Q: What does r2SCAN+rVV10 give for the band of the bend of OH bonded to Si (one mode per cell) at the reacting site after the step O-SiMe3* + GaMe3 → O-GaMe2* + SiMe4 (earlier: SiMe3(NMe2) binds at O-H and loses NMe2 as HNMe2) on OH-terminated α-cristobalite SiO$_2$(101) with 4.9 single Si-OH groups per nm² (slab model with a cell area of 1.6 nm²) (remark: such values missed their lab check in r2SCAN+rVV10; the product may have lower forms)?
A: The vibrational frequency in the harmonic approximation is 1007 cm⁻¹ and the harmonic freq. (deuterated, H → D) is 773 cm⁻¹.